DFT results

At the r2SCAN+rVV10 level, Rb₂MgZr₂Se₆ [No. 12] shows a b-axis hole effective mass of 0.41 m_0, a hole mass along the a-axis of 0.47 m_0 and a hole effective mass mh* normal to the (001) plane of 19 m_0.